H$_{2}$S adsorption on AlN(0001) covered by NH$_{2}$ on 0.75 and NH$_{3}$ on 0.25 of the top Al atoms, coverage 1.00 × 10¹⁴ cm⁻², molecular state by rev-vdW-DF2//r²SCAN+rVV10 (remark: not checked against measurements; the slab has an unscreened polarization field) => adsorption energy, defined as E(adsorbate/surface) − E(surface) − E(free adsorbate) -0.24 eV
diamond cubic silicon in Fd$\bar{3}$m, No. 227, C$_\text{i}$–Al$_\text{Si}$ center, spin-1/2 center with charge 0 and roughly C_2v symmetry by HSE06 => total aluminum spin population 0.01 electrons, total carbon spin population 0.59 electrons, total silicon spin population 0.40 electrons
wurtzite AlN with Mg on 16.7% of the cation sites and Zr on 16.7% of the cation sites, (0001) film at +2% biaxial strain, one quasi-random Al32Mg8Zr8N48 cell by LDA (remark: the same calculation in r2SCAN+rVV10 missed its lab check) => high-frequency dielectric constant perpendicular to the c axis 5.36, electronic contribution-only relative permittivity ε$_{∞}$,33, 3 ∥ c 5.66
gas-phase reaction PMe → P + Me by ωB97M-V//PBE0-D3(BJ) => bond dissociation enthalpy at 298 K 276.5 kJ mol⁻¹, reaction Gibbs energy, Δ$_{r}$G, at T = 298 K and p = 1 bar 242 kJ mol⁻¹, reaction Gibbs energy, Δ$_{r}$G, at T = 500 K and p = 1 bar 219 kJ mol⁻¹, reaction Gibbs energy, Δ$_{r}$G, at T = 700 K and p = 1 bar 194 kJ mol⁻¹
tetragonal Ta$_{4}$N$_{3}$ in I4/mmm, No. 139, vacancy-mediated migration of Ni, ordered-alloy cell, substitutional defect at Ta as a complex with a Ta monovacancy by RPBE on r²SCAN geometries (remark: not checked against measurements) => E$_{b}$(solute–vacancy), with E$_{b}$ > 0 for attraction 0.40 eV
corundum-type gallia, Gd$_\text{Ga}$ by r²SCAN with HSE06 band edges + a polaron self-interaction correction (remark: the host's gap may be too narrow; 4f levels left out) => (+/0) level relative to the valence band maximum 0.89 eV, donor ionization energy (+/0) 3.74 eV
amorphous InGaZnO4 of low density (5.24 g/cm³), O atom (bonded to 4 In at 2.10 to 2.36 Å), defect-free, quenched sample 2 by HSE06 on r²SCAN geometries (remark: such values missed their lab check; a learned potential made the glass) => oxygen-17 quadrupolar coupling C_Q 3.25 MHz
vulcanite copper(II) telluride, crystal structure from r²SCAN, cell edges a, b, c in order of increasing length by HSE06 (remark: without dispersion, so weakly bound layers or chains may lie too far apart; the lattice has imaginary phonons at 295 K in one or more functionals) => ρ₀λ product along a (constant mean free path approximation) 9.14 ×10⁻¹⁶ Ω m², ρ₀λ product along b (constant mean free path approximation) 13.5 ×10⁻¹⁶ Ω m², ρλ along the c axis at constant λ 917 ×10⁻¹⁶ Ω m², ρλ (constant λ, from direction-averaged σ) 16.3 ×10⁻¹⁶ Ω m²
Ta3B4 in Immm, axes a < b < c by r²SCAN + Boltzmann transport with electron-phonon scattering (remark: this method missed its lab check on Hall coefficients for a constant mean free path) => weak-field ordinary Hall coefficient at 295 K with the magnetic field along the a axis -2.94 ×10⁻¹⁰ m³/C, ordinary Hall coefficient R$_{0}$ at 295 K in a weak field parallel to b (negative for electron-like carriers) -0.205 ×10⁻¹⁰ m³/C, low-field ordinary R$_{H}$ (295 K, H ∥ c) -1.13 ×10⁻¹⁰ m³/C, direction-averaged ordinary low-field Hall coefficient R$_{H}$ at 295 K (negative for electrons) -1.43 ×10⁻¹⁰ m³/C, lattice-scattering-limited Hall mobility at 295 K based on averages over directions 15 cm²/Vs
amorphous In-Ga-Zn oxide (In:Ga:Zn = 2:1:2), O atom (bonded to 2 Ga and 1 Zn; 3.78 Å from the defect) at interstitial H (charge -1; as H on metal; nearest metals Zn at 1.6 Å, In at 2.1 Å, Zn at 2.5 Å, Ga at 2.5 Å and Zn at 3.2 Å) by r²SCAN (remark: such values missed their lab check; a learned potential made the glass; usually not the lowest form at this charge; includes a lasting rearrangement of the glass) => oxygen-17 quadrupolar coupling C_Q 4.70 MHz, quadrupolar asymmetry 0.75
dissociation of Al(CH$_{3}$CH(CH$_{2}$)CH$_{3}$)Cl* into AlCl* and CH$_{3}$CH(CH$_{2}$)CH$_{3}$* on Al/Sc-terminated Al$_{3}$Sc(111) by harmonic transition-state theory on RPBE//rev-vdW-DF2 => log10 of the forward rate constant in s⁻¹ at 200 °C 0.4, log10 of the forward rate constant in s⁻¹ at 300 °C 2.6, log10 of the forward rate constant in s⁻¹ at 400 °C 4.1, log10 of the reverse rate constant in s⁻¹ at 300 °C, per site at unit coverages 5.9
CH$_{3}$O$_{3}$S⁻ binding to [Al(H$_{2}$O)$_{6}$]³⁺ in water (giving [Al(CH$_{3}$O$_{3}$S)(H$_{2}$O)$_{5}$]²⁺ + H$_{2}$O), ligand, in any protonation state: methanesulfonate by LC-ωPBE-D3(BJ)/SMD//B3LYP-D4 with no outer waters (remark: the same calculation in ωB97M-V/SMD missed its lab check; the method's mean absolute error on like measurements is 8.8 log units) => log10 of the stability constant at 25 °C 5.1
bare Mo(110), bis(diethylamino)silane adsorbed on a full inhibitor layer of (dimethylamino)trimethylsilane (bound by SiMe3(NMe2) → SiC5H14N* + ½ H2; 2.0 per nm²), less one molecule per cell,, 1.54 nm² cell by r²SCAN+rVV10 (remark: not checked against measurements) => E$_{ads}$ of the molecule (negative = bound) -3.42 eV
interstitial H near the Al$_{2}$O$_{3}$/GaN(0001) interface, in GaN, 1.3 Å from the Ga-face GaN(0001)/Al$_{2}$O$_{3}$ interface (no. 1), bonded to 1 N for q = +1 and 1 Ga for q = -1 by r²SCAN (remark: one site in one model; the H stays a proton, with its electrons on the stack's own atoms; its depth differs with its charge; the same calculation in HSE06 missed its lab check) => Hubbard U of the defect level, U_eff, with q = 0 as the middle charge state -0.88 eV
reaction Ni(Me-amd)* → Ni* + Me-amd* on Si-terminated NiSi2(111), Me-amd: N,N'-dimethylacetamidinate by harmonic transition-state theory on RPBE//rev-vdW-DF2 (remark: a much lower path may exist) => log10 of the forward rate constant in s⁻¹ at 200 °C -0.5, log10 of the forward rate constant in s⁻¹ at 300 °C 1.8, log10 of the forward rate constant in s⁻¹ at 400 °C 3.4, log10 of the reverse rate constant in s⁻¹ at 300 °C, per site at unit coverages 6.5
amorphous Al2O3 with 7.2 OH per nm², reaction [C2H3O2]* + MoO2Br2 → Br* + [C2H3O2]MoO2Br* at a full inhibitor layer of acetic acid (bound by AcOH + OH* → C2H3O2* + H2O; 5.4 per nm²), less one molecule per cell,, 1.11 nm² cell, gas at 10 Pa by transition-state theory on r²SCAN+rVV10 (remark: not checked against measurements; from a constrained structure, not a true saddle; one patch of a glass that a learned potential made; the constraint may raise the top; the reference layer relaxed to a lower form; the slab has a lower form; the top lies beyond the product, and no barrier on the way was located; with estimated vibrations) => log10(A / s⁻¹) for the reaction from the adsorbed state at 400 °C 13.2